First-principles data

[rev-vdW-DF2] N2H4* → 2 NH2* on acac-precovered Mo(321) (1.8 acac/nm²), 1.67 nm² cell, acac: acetylacetonate (remark: the layer has a lower arrangement that the search missed): dTS(N–N) of the breaking bond = 1.68 Å, modulus of the imaginary harmonic frequency of the transition structure on a rigid slab = 540 1/cm, Q_ads^TS (Bader, net) = -0.13 e, zero-point energy contribution to the forward activation barrier = -0.09 eV